Simulation summary

Task: estimate the HSE06, with r2SCAN's spin-orbit correction result for SbAsSe3 in P21/c (wavelength: 430, thickness: 500, diameter: 20, bias: 1.2, gap: HSE06, bands: semilocal).
Answer: calculated energy gap of the photodiode's absorbing layer 1.67 eV

Task: estimate the HSE06, with r2SCAN's spin-orbit correction result for In₇Sb₃Te₆ in F222, No. 22 (wavelength: 850, thickness: 800, diameter: 10, bias: 2.8, gap: HSE06, bands: hse06).
Answer: calculated energy gap of the photodiode's absorbing layer 0.62 eV

Task: estimate the HSE06, with r2SCAN's spin-orbit correction result for zincblende CdSe in F4̄3m, No. 216 (wavelength: 630, thickness: 500, diameter: 5, bias: 0, gap: HSE06, bands: semilocal).
Answer: calculated energy gap of the photodiode's absorbing layer 1.36 eV

Task: estimate the HSE06, with r2SCAN's spin-orbit correction result for Zn4Ga5Al3O16 in R-3m (wavelength: 213, thickness: 1000, diameter: 30, bias: 2, gap: HSE06, bands: hse06).
Answer: calculated energy gap of the photodiode's absorbing layer 4.88 eV